First-principles data

With GGA-PBE, we obtain for AsBrCaMg (Pmm2, #25) a K0 of 24 GPa.
Calculations on BC8 elemental silicon with DFT-LDA yield a K0 of 92 GPa. In experiments on it, the bulk modulus is 117 GPa (Si-III (bc8), pressure derivative fixed at 5, compression).